Calculated properties

Task: estimate the r2SCAN + T-matrix result for interstitial Zn in wurtzite AlN (space group P63mc) (charge +2) (remark: not checked against measurements; the defect's scattering is probably a little low; a charged defect's resonance can depend on the cell's size).
Answer: lowest phonon scattering resonance frequency (sharp or broad) from phase-shift analysis 3.0 THz

Task: estimate the HSE06 (partly with r2SCAN force constants) + T-matrix result for Si on Sn's site in rutile SnO2 (space group P42/mnm) (neutral) (remark: not checked against measurements).
Answer: lowest phonon scattering resonance frequency (sharp or broad) from phase-shift analysis 4.5 THz

Q: What does HSE06 (partly with r2SCAN force constants) + T-matrix give for substitutional Ru on the Si site (RuSi) in zinc-blende Ge0.5Si0.5 (modeled as ordered, uncharged defect) (remark: not checked against measurements; from a small supercell, whose images affect the defect strongly; the real, disordered material conducts heat much less well)?
A: The lowest phonon scattering resonance frequency (sharp or broad) from phase-shift analysis is 2.3 THz.

Q: What does HSE06 (partly with r2SCAN force constants) + T-matrix give for substitutional Cr on the C site (CrC) in beta-silicon carbide (q = +1, 3 unpaired spins, Cr relaxed into an interstitial-vacancy-like geometry) (remark: not checked against measurements; the defect's scattering is probably a little low; a charged defect's resonance can depend on the cell's size; leaves out scattering by the defect's spin or reorientation)?
A: The lowest phonon scattering resonance frequency (sharp or broad) from phase-shift analysis is 4.3 THz.

Task: estimate the PBEsol (partly with r2SCAN force constants) + T-matrix result for substitutional Al on the Zn site (AlZn) in wurtzite zinc oxide (defect charge of +1) (remark: not checked against measurements; the defect's scattering is probably a little low; a charged defect's resonance can depend on the cell's size).
Answer: lowest phonon scattering resonance frequency (sharp or broad) from phase-shift analysis 5.0 THz

Task: estimate the HSE06 (partly with r2SCAN force constants) + T-matrix result for substitutional Li on the In site (LiIn) in zinc-blende indium arsenide (space group F-43m, no. 216) (defect charge of -2) (remark: not checked against measurements; the defect's scattering is probably a little low; a charged defect's resonance can depend on the cell's size; the change in the bonds probably reaches beyond the atoms calculated).
Answer: lowest phonon scattering resonance frequency (sharp or broad) from phase-shift analysis 2.4 THz

Q: What does HSE06 (partly with r2SCAN force constants) + T-matrix give for substitutional S on the O site (SO) in α-alumina (space group R-3c, no. 167) (neutral charge state) (remark: not checked against measurements)?
A: The lowest phonon scattering resonance frequency (sharp or broad) from phase-shift analysis is 6.1 THz.

Task: estimate the HSE06 (partly with r2SCAN force constants) + T-matrix result for interstitial N in diamond cubic Si (space group Fd-3m) (neutral, 1 unpaired electron) (remark: not checked against measurements; leaves out scattering by the defect's spin or reorientation; from a small supercell, whose images affect the defect strongly).
Answer: lowest phonon scattering resonance frequency (sharp or broad) from phase-shift analysis 3.3 THz